Simulation summary

r²SCAN gives Zn3RhGa2 [Immm] a formation enthalpy of -0.19 eV/atom.
GGA-PBEsol predicts that Na2PbGeTeSe3 [Cm] has a formation enthalpy of -0.62 eV/atom.
AM05 gives ZrS2 [#12] (remark: doubtful: it includes the strain energy of another functional's geometry) a formation enthalpy of -1.42 eV/atom. As measured, ZrS2 (α, P-3m1) has a formation enthalpy of -577.39 kJ/mol (298 K).
HSE gives CuCd2GaTe4 [I-42m] a formation enthalpy of -0.49 eV/atom.
WC predicts that GeSi2 [#141] (remark: doubtful: it includes the strain energy of another functional's geometry) has a formation enthalpy of 0.02 eV/atom.
r²SCAN predicts that Zr4Au3In [#123] has a formation enthalpy of -0.50 eV/atom.
HSE gives CaPtH4 [#71] (remark: doubtful: it includes the strain energy of another functional's geometry) a formation enthalpy of -0.56 eV/atom.
GGA-PBEsol predicts that CoAg2Cu [#123] has a formation enthalpy of 0.30 eV/atom.
rev-vdW-DF2 gives ordered ZnS0.8Te0.2 [#119] a formation enthalpy of -0.82 eV/atom.
SCAN+rVV10 predicts that La2C2N4ClF [#6] has a formation enthalpy of -1.73 eV/atom.
GGA-PBEsol predicts that K2CdGeS4 [I-4] has a formation enthalpy of -0.87 eV/atom.
PET-MAD-S 1.6 (machine-learned potential) predicts that ordered InCl0.4Br0.6 [#12] has a formation enthalpy of -0.84 eV/atom.
GGA-PBEsol gives CsLiSnCl6 [P312] a formation enthalpy of -1.49 eV/atom.
r²SCAN gives Al5PAsSb3 [#44] a formation enthalpy of -0.39 eV/atom.
GGA-PBEsol gives NiAg4Sn [C2/m] a formation enthalpy of 0.06 eV/atom.
BEEF-vdW gives La2Ag2SiAl [#156] a formation enthalpy of -0.41 eV/atom.